Simulation summary

1. Cd2SeTe (P-4m2), -0.75% uniaxial strain along [001]: DFT (LDA) calculated smallest direct gap 0.375 eV
2. RbBaAs (P63/mmc), on the lattice of KBaAs: sX-LDA calculated smallest direct gap 1.000 eV
3. KGaH4 (F-43m): HISS calculated smallest direct gap 6.636 eV
4. ordered Cd0.75Hg0.25Te (R3m), at 0.5 GPa: hybrid DFT (HSE06) calculated smallest direct gap 0.951 eV [experimental value: Cd0.75Hg0.25Te (alloy, F-43m): optical gap 1.15 eV (film, electrodeposited as x = 0.72, annealed at 300 C with Hg loss, optical absorption)]
5. PGaSO6 (P312): DFT-PBEsol calculated smallest direct gap 0.907 eV
6. Al4GeHfO10 (Amm2), at 10 GPa: DFT (r2SCAN) calculated smallest direct gap 5.064 eV
7. Na2SnGeCl6 (R3), on the lattice of Na2SnGeBr6: hybrid DFT (HSE06) (remark: doubtful: a control may not isolate what it is meant to, or may not be quite as described) calculated smallest direct gap 5.184 eV
8. LaPdSb (F-43m): DFT-PBEsol calculated smallest direct gap 1.026 eV
9. BGaP2 (P3m1), +2.4% biaxial strain in the (10-10) plane, other dimensions held: hybrid DFT (HSE06) calculated smallest direct gap 1.698 eV
10. GaIn2Se2Te (P3m1): HSE06+D3(BJ) calculated smallest direct gap 0.811 eV
11. IrLiS2 (R-3m): DFT (r2SCAN) calculated smallest direct gap 1.461 eV
12. zinc-blende cadmium sulphide (F-43m), +0.8% uniaxial strain along [111]: r2SCAN+D4 calculated smallest direct gap 1.521 eV [experimental value: unstrained CdS (sphalerite, F-43m): band gap 2.42 eV (298 K)]